## La2Cu(SeO3)4 (P21/c)
derived from the RPA on the spins' coupling (on r2SCAN+U's orbitals) results
remark: too small to rank the orders
E<sub>FM</sub> − E<sub>AFM</sub> for the lowest antiparallel configuration (RPA): 0.0 meV per magnetic atom

## hexagonal NiO (P6<sub>3</sub>/mmc)
a test of r2SCAN+U's magnetic order (no splitting calculated) results
remark: not an altermagnet
mean AM spin splitting at the HSE06 level: 0.000 eV